- Ga2PAs in P3m1, sulfur at the phosphorus position (SP), 1 in every 9 substituted: DFT-PBE unit cell dimension a 3.996 Å, lattice constant c 6.515 Å, ⟨d⟩ from the doped site to its 4 NNs 2.510 Å, per-atom volume change ΔV/V_0 1.302 %
- BiSb5Se3Te6 in Cm, sheet, 1 layer: r2SCAN+rVV10 E_form -0.2 eV per atom
- InGaPAs in R3m, (11-20) face, 6.2 Å thick: DFT-r2SCAN E_vac − E_VBM 5.4 eV
- Cd2SSe in R3m, (11-20) face, 8.4 Å thick: DFT-PBE calculated band-gap energy 1.6 eV